Calculations on CdTe (Pnma) with v2-sregTM yield a calculated smallest direct gap of 1.220 eV. Experimentally, CdTe (F-43m) has a band gap of 1.45 eV (298 K).
With PBEsol, we obtain for the GeO8SiSn2(1 0 0) surface (Imm2) (9.7 Å film) a calculated smallest direct gap of 1.249 eV.
With r2SCAN, we obtain for the (100) surface of Ca2Al3 (Fdd2) (10.1 Å film) a mean distance to the nearest neighbour of 2.808 Å, a distance between the film's outermost nuclei of 9.129 Å and a shortest distance between two atoms of 2.596 Å.
Calculations on Cu5Al11 (P4mm) with M11-L yield a density of states within about 0.4 eV of the Fermi level of 0.329 states/eV per atom.
With MGGAC, we obtain for Co7Cu4Ni (P3m1) a density of states within about 0.4 eV of the Fermi level of 0.661 states/eV per atom, a spin polarisation near the Fermi level of -55.74 % and a largest spin moment on one atom of 1.901 μB.
Calculations on the (110) surface of Zr3PtN (Cmcm) (6.4 Å film) with HSE06 yield a calculated band gap of 0.0 eV.
Calculations on Mn substituting for Cr in TiCr2 (Fd-3m) (1 in 16) with HISS yield a density of states within about 0.4 eV of the Fermi level of 0.350 states/eV per atom.
With HSE06, we obtain for an O_F center (next to 1 Bi and 1 Zn) in Bi2F8Zn (C2/m) (1 in 32) a lattice constant a of 9.925 Å, a lattice constant b of 7.308 Å, a lattice constant c of 4.830 Å, a mean distance from the doped site to its 2 nearest neighbours of 2.085 Å and a change in volume per atom of 0.364 %.
Calculations on Sn substituting for As in In2GaP2As (P-3m1) (1 in 4) with BEEF-vdW (remark: doubtful) yield a substitution energy of 0.2 eV.
With LDA, we obtain for a film with its surfaces parallel to the (0001) planes of Cu3Mg3Y (about 9 Å thick (on the ordered crystal's own axes), with Cd for the outermost Mg) a work function of 4.1 eV.
Calculations on a Cu_Sn center in SeSn (I4/m) (1 in 12) with HSE06 yield a calculated widest gap near the Fermi level of 1.257 eV and a calculated gap between filled and empty levels of 0.000 eV. In experiments on undoped SeSn (B29, Pnma), the band gap is 0.88 eV.
Calculations on a neutral Va_Ge center in Al2GeO4 (Ama2) (42-atom cell) with HSE06 yield a mean outward shift of the defect site's first shell of neighbours of 0.167 Å and a largest shift of a host atom of 0.370 Å.
With PET-MAD-S 1.6 (machine-learned potential), we obtain for Cu2Ti3W (P4/mmm) an elastic constant C44 of 62.08 GPa and a Poisson's ratio (Hill average) of 0.375.
Calculations on the (110) surface of Ga2V2O7 (C2/m) (14.6 Å film) with r2SCAN yield an electron affinity of 4.6 eV.
Calculations on a Ta_Mg center (4-fold site) in Mg2O4Si (Cmc21) (1 in 12) with r2SCAN yield a net spin moment of the cell of 1 μB and a largest spin moment on one atom of 0.553 μB.
With HSE06, we obtain for a Pd_Mg center in spinel Mg2O4V (1 in 16) a net spin moment of the cell of 6 μB and a largest spin moment on one atom of 1.115 μB.
With rMS-RPBEl, we obtain for a neutral Va_Ga center (site 2 of 2) in Al2BaGa2Sr (P4mm) (24-atom cell) a density of states within about 0.4 eV of the Fermi level of 0.447 states/eV per atom.
Calculations on Nb2Pt (P4/nmm) with r²SCAN+rVV10 yield a density of states within about 0.4 eV of the Fermi level of 0.795 states/eV per atom.
Calculations on the LuPo(1 1 0) surface (Fm-3m) (13.0 Å film) with HSE06 yield a work function of 3.4 eV.
With HSE06, we obtain for TaNbW2Co12 (Fmm2) a density of states within about 0.4 eV of the Fermi level of 0.445 states/eV per atom, a spin polarisation near the Fermi level of -16.93 % and a largest spin moment on one atom of 1.599 μB.
With HSE06, we obtain for the AlCl6Fr2Na(1 1 0) surface (Fm-3m) (10.9 Å film) a surface energy of 0.2 J/m2.
Calculations on a (001) film of Cu2Al (about 11 Å thick, with Sn for the outermost Al) with PBEsol yield a mean distance to the nearest neighbour of 2.534 Å, a height between the outermost atoms of 10.22 Å and a distance from a replaced site to the nearest atom of the rest of the film of 2.657 Å.
With r²SCAN+SOC, we obtain for MoNbSi (P-62m) a calculated band gap of 0.0 eV.
With BLYP, we obtain for a neutral H_i center in AlCuF6 (R-3) (32-atom cell) a net spin moment of the cell of 7 μB and a largest spin moment on one atom of 1.012 μB.